Calculated properties

HSE06 predicts that O on P's site next to Si on Ga's site in zinc-blende GaP (F-43m) (charge -1, spin 1/2, about C1 symmetry, nucleus: P with 4 Ga at 2.35 to 2.57 Å, 5.22 Å from the atom with the most spin) (remark: this charge is never the stable one; the isotropic part lacks core polarization) has an A_iso(³¹P) of 320 MHz and an axial hyperfine parameter b of phosphorus-31 (with A∥ = a + 2b) of 9.65 MHz.